Computed values

Formula & Space group & System & Theory & Volume [Å³ per atom] \\
\hline
CaPd₂SiP & No. 107 & uniaxial [100] strain of +0.5% & DFT (PBEsol) & 16.6 \\
C8H8O2Te2 & P-1 & -1% biaxial strain in the (001) plane & HSE06+D3 & 12.2 \\
Ir₃Al & No. 140 & at p = 5 GPa & SevenNet-l3i5 (machine-learned potential) & 14.0 \\
Au₂TeBr₆ & No. 148 & - & HSE06+D3(BJ) & 28.2 \\